Simulation summary

compound, system, method, remark, result
reaction Ru(C6H6)(chd)* → Ru(C6H6)* + chd* on Ru(10-15) precovered with 1.2 chd per nm², "1.69 nm² cell, chd: 1,3-cyclohexadiene", harmonic transition-state theory on optB88-vdW//rev-vdW-DF2, "the same calculation in rev-vdW-DF2 missed its lab check on clean surfaces' barriers; DFT didn't follow the whole path; may be too fast, as any rise to the separated fragments isn't counted", "common logarithm of the reaction probability per surface collision from the gas phase at 300 °C, layer blocking not included 0.0"
SiH3OC(CH3)(CHC(CH3)(O))* → acac* + SiH3* on Ir(100), acac: acetylacetonate, harmonic transition-state theory on RPBE//rev-vdW-DF2, "the path may rise further; it probably has a faster way to split; only an estimate, as no saddle converged; a reactant or product has no intact minimum; further bonds break past the saddle", base-10 logarithm of the reactive sticking coefficient at 300 °C -8.9